Calculated properties

tetragonal Ca2Au3InAl4 (space group P-4m2), neutral N interstitial defect, 30-site supercell, all Δμ = 0 relative to the elemental phases by PET-OMat-S (machine-learned potential) -> formation energy E_f -0.46 eV
Ga2AlSb3 (space group P63mc), neutral Sb vacancy (next to 3 Al and 1 Ga), 36-atom cell, from the pure elements by hybrid DFT (HSE06) (remark: doubtful: it includes the strain energy of another functional's geometry) -> formation energy E_f 3.97 eV
In4AsSb3 (space group I-42m), neutral Sb-on-As antisite, 32-atom cell, from the pure elements by DFT (LDA) (remark: doubtful: it includes the strain energy of another functional's geometry) -> formation energy E_f 0.11 eV
trigonal InGaAlAs3 (space group P3m1), neutral Al vacancy defect, 24-site supercell, all Δμ = 0 relative to the elemental phases by optPBE-vdW (remark: doubtful) -> formation energy E_f 3.43 eV